a-Al$_{2}$O$_{3}$ (7.2 OH/nm²), Mo(C6H6)2 adsorbed on a full inhibitor layer of (dimethylamino)trimethylsilane (bound by SiMe3(NMe2) + H* → SiC3H9* + C2H7N; 2.7 per nm²), supercell area of 1.11 nm² by transition-state theory on HSE06-D3(BJ)//r2SCAN+rVV10 (remark: not checked against measurements; a structure isn't fully relaxed; one patch of a glass that a learned potential made; the slab has a lower form; with estimated vibrations) => Arrhenius activation energy for molecular desorption (250 °C) 0.56 eV, log10 of the first-order rate constant for molecular desorption in s⁻¹ at 150 °C 9.7, log10 of the first-order rate constant for molecular desorption in s⁻¹ at 250 °C 11.0, log10 of the first-order rate constant for molecular desorption in s⁻¹ at 350 °C 11.9
methylated a-SiO$_{2}$ representing SiOCH, with surface densities of 2.8 nm⁻² for Si-CH$_{3}$ and 1.4 nm⁻² for OH, acetylacetone (enol) adsorbed, supercell area of 1.45 nm² by transition-state theory on HSE06-D3(BJ)//r2SCAN+rVV10 (remark: not checked against measurements; one patch of a glass that a learned potential made; the slab may have a lower form) => Arrhenius activation energy for molecular desorption (250 °C) 0.78 eV, log10 of the first-order rate constant for molecular desorption in s⁻¹ at 150 °C 8.2, log10 of the first-order rate constant for molecular desorption in s⁻¹ at 250 °C 10.0, log10 of the first-order rate constant for molecular desorption in s⁻¹ at 350 °C 11.2, log10 of the first-order rate constant for molecular desorption in s⁻¹ at 450 °C 12.0
a-HfO$_{2}$ (6.7 OH/nm²), HfCl4 adsorbed on a full inhibitor layer of (dimethylamino)trimethylsilane (bound by SiMe3(NMe2) + H* → SiC3H9* + C2H7N; 2.5 per nm²), less one molecule per cell,, supercell area of 1.19 nm² by transition-state theory on r2SCAN+rVV10 (remark: not checked against measurements; one patch of a glass that a learned potential made; with estimated vibrations) => Arrhenius activation energy for molecular desorption (250 °C) 2.39 eV, log10 A (s⁻¹), molecular desorption, 250 °C 18.2, log10 of the first-order rate constant for molecular desorption in s⁻¹ at 150 °C -10.3, log10 of the first-order rate constant for molecular desorption in s⁻¹ at 250 °C -4.9, log10 of the first-order rate constant for molecular desorption in s⁻¹ at 350 °C -1.2
hydroxylated monoclinic ZrO2(-111), with 4.5 bridging OH per nm², tetrakis(dimethylamido)hafnium adsorbed on a full inhibitor layer of butylphosphonic acid (bound by BuPO3H2 + OH* → PC4H10O3* + H2O; 4.5 per nm²), 1.33 nm² cell by transition-state theory on optB88-vdW//r2SCAN+rVV10 (remark: not checked against measurements; the reference layer relaxed to a lower form; with estimated vibrations) => Arrhenius activation energy for molecular desorption (250 °C) 0.88 eV, log10 of the first-order rate constant for molecular desorption in s⁻¹ at 150 °C 8.5, log10 of the first-order rate constant for molecular desorption in s⁻¹ at 250 °C 10.6, log10 of the first-order rate constant for molecular desorption in s⁻¹ at 350 °C 11.9
clean (0001) surface of ruthenium, tetrakis(dimethylamido)hafnium adsorbed on a full inhibitor layer of N,N-dimethylaniline (bound by PhNMe2 → C8H10N* + ½ H2; 1.9 per nm²), less one molecule per cell,, supercell area of 1.57 nm² by transition-state theory on optB88-vdW//r2SCAN+rVV10 (remark: not checked against measurements; with estimated vibrations) => Arrhenius activation energy for molecular desorption (250 °C) 2.08 eV, log10 of the first-order rate constant for molecular desorption in s⁻¹ at 150 °C -1.2, log10 of the first-order rate constant for molecular desorption in s⁻¹ at 250 °C 3.5, log10 of the first-order rate constant for molecular desorption in s⁻¹ at 350 °C 6.7
model native oxide of W: a-WO$_{3}$, 4.1 OH nm⁻², MoCl5 adsorbed on a full inhibitor layer of butylphosphonic acid (bound by BuPO3H2 + OH* → PC4H10O3* + H2O; 1.4 per nm²), less one molecule per cell,, supercell area of 1.46 nm² by transition-state theory on rev-vdW-DF2//r2SCAN+rVV10 (remark: not checked against measurements; one patch of a glass that a learned potential made; with estimated vibrations) => Arrhenius activation energy for molecular desorption (400 °C) 0.79 eV, log10 of the first-order rate constant for molecular desorption in s⁻¹ at 250 °C 10.3, log10 of the first-order rate constant for molecular desorption in s⁻¹ at 400 °C 12.0, log10 of the first-order rate constant for molecular desorption in s⁻¹ at 550 °C 13.1
clean TiN(100) surface, RuO4 adsorbed on a full inhibitor layer of butylamine (bound by BuNH2 → C4H10N* + ½ H2; 5.6 per nm²), supercell area of 1.78 nm² by transition-state theory on r2SCAN+rVV10 (remark: not checked against measurements; with estimated vibrations) => Arrhenius activation energy for molecular desorption (250 °C) 2.76 eV, log10 A (s⁻¹), molecular desorption, 250 °C 17.8, log10 of the first-order rate constant for molecular desorption in s⁻¹ at 150 °C -15.1, log10 of the first-order rate constant for molecular desorption in s⁻¹ at 250 °C -8.8, log10 of the first-order rate constant for molecular desorption in s⁻¹ at 350 °C -4.5
amorphous Si$_{3}$N$_{4}$ surface with 4.3 NH$_{2}$ nm⁻² and 4.3 NH nm⁻², bis(cyclopentadienyl)ruthenium adsorbed on a full inhibitor layer of acetylacetone (enol) (bound by Hacac + NH2* → C5H7O2* + NH3; 3.4 per nm²), less one molecule per cell,, supercell area of 1.16 nm² by transition-state theory on HSE06-D3(BJ)//r2SCAN+rVV10 (remark: not checked against measurements; one patch of a glass that a learned potential made; the slab has a lower form; with estimated vibrations) => Arrhenius activation energy for molecular desorption (250 °C) 0.62 eV, log10 of the first-order rate constant for molecular desorption in s⁻¹ at 150 °C 8.9, log10 of the first-order rate constant for molecular desorption in s⁻¹ at 250 °C 10.3, log10 of the first-order rate constant for molecular desorption in s⁻¹ at 350 °C 11.3
clean (110) surface of tungsten, MoCl5 adsorbed on a full inhibitor layer of acetylacetone (enol) (bound by Hacac → C5H7O2* + ½ H2; 2.7 per nm²), less one molecule per cell,, supercell area of 1.48 nm² by transition-state theory on rev-vdW-DF2//r2SCAN+rVV10 (remark: not checked against measurements; with estimated vibrations) => Arrhenius activation energy for molecular desorption (400 °C) 6.06 eV, log10 of the first-order rate constant for molecular desorption in s⁻¹ at 250 °C -39.7, log10 of the first-order rate constant for molecular desorption in s⁻¹ at 400 °C -26.7, log10 of the first-order rate constant for molecular desorption in s⁻¹ at 550 °C -18.4
Si(110) slab with one H adsorbed on each Si atom of the top layer, aniline adsorbed, supercell area of 1.25 nm² by transition-state theory on rev-vdW-DF2//r2SCAN+rVV10 (remark: not checked against measurements) => Arrhenius activation energy for molecular desorption (250 °C) 0.37 eV, log10 of the first-order rate constant for molecular desorption in s⁻¹ at 150 °C 12.1, log10 of the first-order rate constant for molecular desorption in s⁻¹ at 250 °C 13.0
clean (111) surface of copper, bis(ethylcyclopentadienyl)ruthenium adsorbed on a full inhibitor layer of diethyl sulfide (bound by Et2S → C4H9S* + ½ H2; 2.7 per nm²), supercell area of 1.48 nm² by transition-state theory on optB88-vdW//r2SCAN+rVV10 (remark: not checked against measurements; with estimated vibrations) => Arrhenius activation energy for molecular desorption (250 °C) 0.75 eV, log10 of the first-order rate constant for molecular desorption in s⁻¹ at 150 °C 9.3, log10 of the first-order rate constant for molecular desorption in s⁻¹ at 250 °C 11.1, log10 of the first-order rate constant for molecular desorption in s⁻¹ at 350 °C 12.2
clean (110) surface of molybdenum, MoO2Cl2 adsorbed on a full inhibitor layer of 1,3-dimethylimidazol-2-ylidene (bound by IMe → C5H7N2* + ½ H2; 2.6 per nm²), supercell area of 1.54 nm² by transition-state theory on optB88-vdW//r2SCAN+rVV10 (remark: not checked against measurements; the inhibitors move aside, over an unknown barrier; with estimated vibrations) => Arrhenius activation energy for molecular desorption (400 °C) 1.42 eV, log10 of the first-order rate constant for molecular desorption in s⁻¹ at 250 °C 4.4, log10 of the first-order rate constant for molecular desorption in s⁻¹ at 400 °C 7.5, log10 of the first-order rate constant for molecular desorption in s⁻¹ at 550 °C 9.5
hydroxylated wz-ZnO(0001) slab with a bridging OH surface density of 5.6 nm⁻², MoO2Cl2 adsorbed, supercell area of 1.08 nm² by transition-state theory on HSE06-D3(BJ)//r2SCAN+rVV10 (remark: not checked against measurements; includes a rearrangement of the surface; the polar slab has an unscreened field) => Arrhenius activation energy for molecular desorption (250 °C) 3.75 eV, log10 of the first-order rate constant for molecular desorption in s⁻¹ at 150 °C -26.5, log10 of the first-order rate constant for molecular desorption in s⁻¹ at 250 °C -17.9, log10 of the first-order rate constant for molecular desorption in s⁻¹ at 350 °C -12.1, log10 of the first-order rate constant for molecular desorption in s⁻¹ at 450 °C -8.0
amorphous Ta2O5 with 4.7 OH per nm², (dimethylamino)trimethylsilane adsorbed, 1.27 nm² cell by transition-state theory on optB88-vdW//r2SCAN+rVV10 (remark: not checked against measurements; one patch of a glass that a learned potential made; the slab has a lower form) => Arrhenius activation energy for molecular desorption (250 °C) 1.26 eV, log10 of the first-order rate constant for molecular desorption in s⁻¹ at 150 °C 5.0, log10 of the first-order rate constant for molecular desorption in s⁻¹ at 250 °C 7.9, log10 of the first-order rate constant for molecular desorption in s⁻¹ at 350 °C 9.8, log10 of the first-order rate constant for molecular desorption in s⁻¹ at 450 °C 11.2
a-TiO$_{2}$ (4.1 OH/nm²), MoCl5 adsorbed on a full inhibitor layer of bis(dimethylamino)dimethylsilane (bound by SiMe2(NMe2)2 + H* → SiC4H12N* + C2H7N; 2.0 per nm²), supercell area of 1.46 nm² by transition-state theory on HSE06-D3(BJ)//r2SCAN+rVV10 (remark: not checked against measurements; its electronic state is in doubt; one patch of a glass that a learned potential made; the adsorbed precursor is ionized, so this holds only at about one per cell; with estimated vibrations) => Arrhenius activation energy for molecular desorption (400 °C) 0.73 eV, log10 of the first-order rate constant for molecular desorption in s⁻¹ at 250 °C 9.5, log10 of the first-order rate constant for molecular desorption in s⁻¹ at 400 °C 11.1, log10 of the first-order rate constant for molecular desorption in s⁻¹ at 550 °C 12.1